Q: What does ωB97X-D3(BJ) give for gaseous RuH(PF3)2 (name: hydridobis(trifluorophosphine)ruthenium)?
A: The Ru–H distance is 1.547 angstrom, the distance from central Ru to ligand P is 2.139 angstrom, the angle H-Ru-P is 84 degrees and the P–Ru–P angle is 100 degrees.

Q: What does ωB97X-D3(BJ) give for gaseous RuH(PF3)3⁺ (singlet, cation of: hydridotris(trifluorophosphine)ruthenium)?
A: The Ru–H distance is 1.539 angstrom, the shortest distance from the central ruthenium atom to a ligand phosphorus atom is 2.126 angstrom, the longest center-to-ligand Ru–P distance is 2.286 angstrom, the smallest H–Ru–P bond angle is 84 degrees, the maximum bond angle θ(H-Ru-P) is 85 degrees and the min ∠P-Ru-P is 91 degrees.

Q: What does ωB97X-D3(BJ) give for gaseous RuH(PF3)3 (name: hydridotris(trifluorophosphine)ruthenium)?
A: The Ru–H distance is 1.636 angstrom, the shortest distance from the central ruthenium atom to a ligand phosphorus atom is 2.154 angstrom, the longest center-to-ligand Ru–P distance is 2.235 angstrom, the smallest H–Ru–P bond angle is 81 degrees, the maximum bond angle θ(H-Ru-P) is 177 degrees and the min ∠P-Ru-P is 97 degrees.

Task: estimate the ωB97X-D3(BJ) result for gaseous RuHF2 (name: difluorohydridoruthenium).
Answer: Ru–H distance 1.554 angstrom, distance from central Ru to ligand F 1.854 angstrom, F–Ru–F angle 169 degrees and angle F-Ru-H 96 degrees

Task: estimate the ωB97X-V result for the gas-phase ligand exchange Ru(Me-amd)2(CO)2 + BH3 → RuH(Me-amd)(CO)2 + BH2N(C(CH3)(NCH3))(CH3) (Me-amd: N,N'-dimethylacetamidinate).
Answer: length of the newly formed Ru–H bond in the first product 1.54 angstrom, BO_Mayer(Ru–H) of the new bond in product 1 0.95 and Ru Hirshfeld charge (first product) 0.34 e